r2SCAN gives a random substitutional alloy of Gd<sub>3</sub>Nb<sub>0.2</sub>Sb<sub>0.8</sub>O<sub>7</sub> [Cmcm] a formation energy of -3.2 eV/atom.